Calculated properties

| compound | space group | system | lab value | method | result |
|---|---|---|---|---|---|
| Ir4PtAl5 | P4/mmm, #123 | - | - | N12 | density of electronic states g(E) within roughly 0.2 eV on either side of the Fermi level 0.200 states/eV per atom |
| Ti2RuCu | P4/mmm, #123 | - | - | HSE06 hybrid DFT | density of electronic states g(E) within roughly 0.2 eV on either side of the Fermi level 0.698 states/eV per atom; Fermi-surface average of vF 3.127 10⁵ m/s |
| InGaAsSb | P21/m | on the lattice of InGaPSb | - | HSE06 hybrid DFT | density of electronic states g(E) within roughly 0.2 eV on either side of the Fermi level 0.292 states/eV per atom |
| Ca2AuSn | P4/mmm | - | - | OFR2 | density of electronic states g(E) within roughly 0.2 eV on either side of the Fermi level 0.425 states/eV per atom |
| Ta2C (ditantalum carbide) | P-31m, #162 | - | - | r2SCAN meta-GGA | density of electronic states g(E) within roughly 0.2 eV on either side of the Fermi level 0.328 states/eV per atom |
| TiHf2CN2 | I4mm | on the lattice of TiNb2CN2 | - | r2SCAN+SOC | density of electronic states g(E) within roughly 0.2 eV on either side of the Fermi level 0.284 states/eV per atom |
| FeN4 (iron tetranitride) | P-1, #2 | under biaxial strain of -3% in the (001) plane | - | vdW-DF | density of electronic states g(E) within roughly 0.2 eV on either side of the Fermi level 0.330 states/eV per atom; spin polarization near the Fermi level -45.01 %; maximum local spin moment 0.115 μB; energy relative to the unstrained structure 25.96 meV per atom; mean in-plane stress σ∥ (positive = tensile) -18.36 GPa |
| Hf2SnAs3 | P-4m2, #115 | same cell size and shape as Hf2GeAs3 | - | DFT (PBEsol) | density of electronic states g(E) within roughly 0.2 eV on either side of the Fermi level 0.248 states/eV per atom; Drude plasma energy ħω_p averaged over directions 4.132 eV; in-plane Drude plasma frequency 4.831 eV; bare c-axis plasma frequency ωp,c 2.132 eV; mean ρ0 × λ over crystal directions 21.49 10⁻¹⁶ Ω m²; in-plane ρλ product 17.06 10⁻¹⁶ Ω m² |
| LaAl2Si2 | P-3m1, #164 | same cell size and shape as MgAl2Si2 | - | DFT (PBEsol) | density of electronic states g(E) within roughly 0.2 eV on either side of the Fermi level 0.350 states/eV per atom |
| Nb5Pd | Cmmm, #65 | under biaxial strain of +1% in the (010) plane | - | DFT-LDA | density of electronic states g(E) within roughly 0.2 eV on either side of the Fermi level 0.885 states/eV per atom |
| YHfPtPd | F-43m | - | - | vdW-DF2 | density of electronic states g(E) within roughly 0.2 eV on either side of the Fermi level 0.910 states/eV per atom; Fermi-surface average of vF 4.271 10⁵ m/s |
| MoN (molybdenum mononitride) | P63/mmc, #194 | -0.75% uniaxial deformation along [0001] | - | MS2 | density of electronic states g(E) within roughly 0.2 eV on either side of the Fermi level 0.357 states/eV per atom; energy relative to the unstrained structure 1.272 meV per atom; uniaxial tensile stress (negative in compression) -5.286 GPa |
| TiCu2 | P6/mmm, #191 | same cell size and shape as TiAg2 | - | optB88-vdW | density of electronic states g(E) within roughly 0.2 eV on either side of the Fermi level 1.031 states/eV per atom; Fermi-surface average of vF 3.123 10⁵ m/s |
| BaLaNiO4 | I4mm | - | - | r2SCAN meta-GGA | density of electronic states g(E) within roughly 0.2 eV on either side of the Fermi level 0.162 states/eV per atom |
| HfTa2NbC4 | Pmmm, #47 | same cell size and shape as VTa2NbC4 | - | HSE06 hybrid DFT | density of electronic states g(E) within roughly 0.2 eV on either side of the Fermi level 0.250 states/eV per atom |
| NbTiSi2 | Amm2, #38 | - | - | r2SCAN+SOC | density of electronic states g(E) within roughly 0.2 eV on either side of the Fermi level 0.565 states/eV per atom; Fermi-surface average of vF 3.913 10⁵ m/s |
| α′-CoFe | - | - | ordered moment 3 μB (CuZn type, for Fe, ordered state) | DFT-LDA | density of electronic states g(E) within roughly 0.2 eV on either side of the Fermi level 0.927 states/eV per atom; Fermi-surface average of vF 3.217 10⁵ m/s; spin polarization near the Fermi level -64.88 %; maximum local spin moment 2.584 μB |
| rock-salt InP | Fm-3m | -1% biaxial strain in the (110) plane | - | TASK | density of electronic states g(E) within roughly 0.2 eV on either side of the Fermi level 0.464 states/eV per atom; Fermi-surface average of vF 7.082 10⁵ m/s |
| HfTa3Rh4 | Cm, #8 | under biaxial strain of +0.8% in the (001) plane | - | vdW-DF3-opt2 | density of electronic states g(E) within roughly 0.2 eV on either side of the Fermi level 0.800 states/eV per atom |
| Sn4SiGe3 | R3m | - | - | r2SCAN+SOC | density of electronic states g(E) within roughly 0.2 eV on either side of the Fermi level 0.091 states/eV per atom |
| TaWRu3Co3 | P4mm, #99 | - | - | r2SCAN meta-GGA | density of electronic states g(E) within roughly 0.2 eV on either side of the Fermi level 0.768 states/eV per atom |
| Eu2Au4ZnGaIn2 | C222, #21 | - | - | PBEsol+SOC | density of electronic states g(E) within roughly 0.2 eV on either side of the Fermi level 1.197 states/eV per atom; maximum local spin moment 6.464 μB; maximum absolute site-resolved orbital moment m_orb 0.472 μB |
| CrB-type yttrium monosilicide | - | - | - | DFT-LDA | density of electronic states g(E) within roughly 0.2 eV on either side of the Fermi level 0.533 states/eV per atom; Fermi-surface average of vF 4.289 10⁵ m/s |
| HfZrSe3Te | P3m1, #156 | ε = -2.25% along [1-100], all other strain components zero | - | MVS | density of electronic states g(E) within roughly 0.2 eV on either side of the Fermi level 0.118 states/eV per atom |